First-principles data

crystal & space group & functional & result \\
\hline
FeH2P2O7 & C2/c & r2SCAN+U & rms displacement of P along the a axis at 298 K 0.077 angstrom; u_rms(P) along b at 298 K 0.073 angstrom; 298 K rms displacement ⟨u_c²⟩^(1/2) of phosphorus atoms 0.083 angstrom; rms displacement of O along the a axis at 298 K 0.108 angstrom; u_rms(O) along b at 298 K 0.092 angstrom; 298 K rms displacement ⟨u_c²⟩^(1/2) of oxygen atoms 0.111 angstrom \\
Hg₃Yb & P6₃/mmc & r2SCAN & 298 K rms displacement ⟨u_c²⟩^(1/2) of ytterbium atoms 0.129 angstrom; u_rms,⊥c(Yb, 298 K) 0.134 angstrom; 298 K rms displacement ⟨u_c²⟩^(1/2) of mercury atoms 0.127 angstrom; u_rms,⊥c(Hg, 298 K) 0.146 angstrom \\
β-VO₅S & Pnma & r2SCAN+U & rms displacement of V along the a axis at 298 K 0.067 angstrom; u_rms(V) along b at 298 K 0.069 angstrom; 298 K rms displacement ⟨u_c²⟩^(1/2) of vanadium atoms 0.077 angstrom; rms displacement of S along the a axis at 298 K 0.074 angstrom; u_rms(S) along b at 298 K 0.066 angstrom; 298 K rms displacement ⟨u_c²⟩^(1/2) of sulfur atoms 0.069 angstrom \\
Ba₃Si₂P₄ & C2/c & r2SCAN+rVV10 & rms displacement of Ba along the a axis at 298 K 0.109 angstrom; u_rms(Ba) along b at 298 K 0.106 angstrom; 298 K rms displacement ⟨u_c²⟩^(1/2) of barium atoms 0.123 angstrom; rms displacement of Si along the a axis at 298 K 0.086 angstrom; u_rms(Si) along b at 298 K 0.091 angstrom; 298 K rms displacement ⟨u_c²⟩^(1/2) of silicon atoms 0.095 angstrom \\
TlMoO2(PO4) & Fddd & r2SCAN & rms displacement of Tl along the a axis at 298 K 0.171 angstrom; u_rms(Tl) along b at 298 K 0.177 angstrom; 298 K rms displacement ⟨u_c²⟩^(1/2) of thallium atoms 0.176 angstrom; rms displacement of Mo along the a axis at 298 K 0.096 angstrom; u_rms(Mo) along b at 298 K 0.085 angstrom; 298 K rms displacement ⟨u_c²⟩^(1/2) of molybdenum atoms 0.090 angstrom \\
Fe₂Sr₃O₅ & Immm & r2SCAN+U & rms displacement of O along the a axis at 298 K 0.110 angstrom; u_rms(O) along b at 298 K 0.078 angstrom; 298 K rms displacement ⟨u_c²⟩^(1/2) of oxygen atoms 0.076 angstrom \\
Zn3V2O8 & Cmce & r2SCAN & rms displacement of O along the a axis at 298 K 0.087 angstrom; u_rms(O) along b at 298 K 0.085 angstrom; 298 K rms displacement ⟨u_c²⟩^(1/2) of oxygen atoms 0.085 angstrom \\
SrRb₂P₂O₆ & C2/m & r2SCAN & rms displacement of Rb along the a axis at 298 K 0.112 angstrom; u_rms(Rb) along b at 298 K 0.115 angstrom; 298 K rms displacement ⟨u_c²⟩^(1/2) of rubidium atoms 0.154 angstrom; rms displacement of Sr along the a axis at 298 K 0.083 angstrom; u_rms(Sr) along b at 298 K 0.082 angstrom; 298 K rms displacement ⟨u_c²⟩^(1/2) of strontium atoms 0.083 angstrom \\